Calculated properties

TASK predicts that a near-interfacial V_O center in the SiO2 (amorphous)/β-Ga2O3(-201) stack (site 3.8 Å inside β-Ga2O3, measured from interface 2, coordinated by 3 Ga) (remark: one site in one model; a metastable level in HSE06; the same calculation in HSE06 missed its lab check) has a Fermi-level position of the +2/+1 charge-state crossover above the β-Ga2O3 VBM of 2.42 eV and a Fermi-level position of the +1/0 charge-state crossover above the β-Ga2O3 VBM of 1.64 eV.

HISS predicts that N on O's site near the interface of amorphous Al2O3 on β-Ga2O3(-201) (3.3 Å from interface 1 on the β-Ga2O3 side) (remark: one site in one model; the same calculation in HSE06 missed its lab check) has a Fermi-level position of the +2/0 charge-state crossover above the β-Ga2O3 VBM of 2.30 eV and a Fermi-level position of the 0/-1 charge-state crossover above the β-Ga2O3 VBM of 3.59 eV.